{"formula": "Fe2C", "sg": "Pnnm", "xc": "DFT (r2SCAN)", "volume-normalized absorption cross section of a small nanosphere in water (400–700 nm) [μm²/μm³]": 13, "volume-normalized absorption cross section of a small nanosphere in water (700–1350 nm) [μm²/μm³]": 5.1}